DFT results

At the PBEsol level, AlCuHf in P-6m2, no. 187 shows an elastic stiffness constant C33 of 176.9 GPa, an elastic stiffness constant C44 of 93.98 GPa, a Drude ħω_p (rms average over x, y and z) of 4.047 eV, a free-carrier plasma energy in the ab plane of 3.865 eV, a Drude plasma energy ħω_p along the c axis of 4.388 eV and a direction-averaged resistivity scaling figure of merit (ρ0λ) of 13.80 10⁻¹⁶ Ω m².
According to PBEsol, Ru3Al2Si in P4/mmm has an elastic stiffness constant C33 of 390.8 GPa, an elastic stiffness constant C44 of 127.2 GPa, a Poisson's ratio (Voigt–Reuss–Hill average) of 0.276, a longitudinal sound velocity vl (polycrystalline) of 6.988 km/s, a transverse elastic wave velocity in the polycrystal of 3.888 km/s and a Debye temperature ΘD from the average sound velocity of 550.7 K.
At the PBEsol level, SnInAg2Sb2 in R3m, no. 160 shows an elastic stiffness constant C33 of 65.70 GPa, an elastic stiffness constant C44 of 9.93 GPa, a Poisson's ratio (Voigt–Reuss–Hill average) of 0.444, a longitudinal sound velocity vl (polycrystalline) of 3.152 km/s, a transverse elastic wave velocity in the polycrystal of 1.003 km/s and a Debye temperature ΘD from the average sound velocity of 116.3 K.
At the r²SCAN level, Al2Pt5La in I4/mmm, no. 139 shows an elastic stiffness constant C33 of 214.9 GPa, an elastic stiffness constant C44 of 46.35 GPa, a Poisson's ratio (Voigt–Reuss–Hill average) of 0.376, a longitudinal sound velocity vl (polycrystalline) of 3.933 km/s, a transverse elastic wave velocity in the polycrystal of 1.753 km/s and a Debye temperature ΘD from the average sound velocity of 230.6 K.